DFT results

When Ba2Pd6ZnAs in C2/m is calculated with r²SCAN, the energy of formation is -0.62 eV/atom. When V2AuAl in P4/mmm, No. 123 is calculated with r²SCAN, the energy of formation is -0.37 eV/atom. We ran r2SCAN+rVV10 on Rb5AuCl4 in I4/mmm, No. 139 and found that its energy of formation is -1.84 eV/atom. When ScMoO4Br in C2/m is calculated with r²SCAN, the energy of formation is -2.53 eV/atom. When ordered ScMg0.25Zn0.75 in P4/mmm, No. 123 is calculated with r²SCAN, the energy of formation is -0.31 eV/atom. When LuFe4Cm3O12 in Pm is calculated with r2SCAN+U, the energy of formation is -2.74 eV/atom. We ran r2SCAN+rVV10 on C34H28CaN2O8P2 in C2 and found that its energy of formation is -0.35 eV/atom. When Ni2IrSn in P4/mmm, No. 123 is calculated with r²SCAN, the energy of formation is -0.09 eV/atom. When TaNb14Pd in Cmmm, No. 65 is calculated with r²SCAN, the energy of formation is -0.04 eV/atom. We ran r²SCAN on Mo3CrRh6 in P2_1/m, No. 11 and found that its energy of formation is -0.20 eV/atom. We ran r2SCAN+U on InCrTaO6 in P4_2nm, No. 102 and found that its energy of formation is -2.42 eV/atom. We ran r²SCAN on YAg4Au in F-43m, No. 216 and found that its energy of formation is -0.23 eV/atom. We ran r2SCAN+rVV10 on Cu2TeBr in P4mm, No. 99 and found that its energy of formation is -0.20 eV/atom. When Rh3Zn4 in R-3, No. 148 is calculated with r²SCAN, the energy of formation is -0.45 eV/atom. We ran r2SCAN+U on BaCo2(P2O7)2 in P-1, No. 2 and found that its energy of formation is -2.33 eV/atom. We ran r²SCAN on Zr2Ti3Co2 in C2/m, No. 12 and found that its energy of formation is -0.13 eV/atom. When ordered Rb2.5Li0.5Sb in P6_3/mmc, No. 194 is calculated with r2SCAN+rVV10, the energy of formation is -0.54 eV/atom. We ran r²SCAN on TaMnIrAl in F-43m, No. 216 and found that its energy of formation is -0.61 eV/atom. We ran r2SCAN+U on SrFe2IrO6(O2) in P-1, No. 2 and found that its energy of formation is -1.43 eV/atom. When Ta2Ru3Rh3 in Pmmm, No. 47 is calculated with r²SCAN, the energy of formation is -0.43 eV/atom. We ran r²SCAN on Y2ScPtGa3Ge2 in Amm2, No. 38 and found that its energy of formation is -0.88 eV/atom. When TlSrNpBr6 in P-31c is calculated with r2SCAN+rVV10, the energy of formation is -1.82 eV/atom. When ferric titanate (Fe2TiO5) in Cmcm, No. 63 is calculated with r2SCAN+U, the energy of formation is -2.27 eV/atom. When it is measured, the formation enthalpy is -1753.5 kJ/mol, or -2.2717 eV/atom (pseudobrookite, 298 K). When PrAgSn in P6_3mc, No. 186 is calculated with r²SCAN, the energy of formation is -0.69 eV/atom.